r²SCAN, of the electrons alone, at long wavelengths predicts that Cs2PtTe2 in Immm has a birefringence of 0.940 and a refractive index of 2.492.
r²SCAN predicts that ordered TlI0.5Br0.5 in P6_3/mmc has a density of 6.32 g/cm³, an energy above competing phases of 8 meV/atom and a cohesive energy of 2.54 eV/atom.
r²SCAN+D4 gives alpha-HgI2 in P4_2/nmc a density of 6.09 g/cm³. In experiments on it, the density is 6.3 g/cm³ (α (red, tetragonal)).
r²SCAN predicts that AlB2-type CaGa2 has a share of sunlight that a flat surface absorbs of 50 %, a plasmonic quality −ε1/ε2 at 633 nm of 0.00, a reflectance at 633 nm of 55 % and a transmittance of daylight through a film 10 nm thick of 29 %.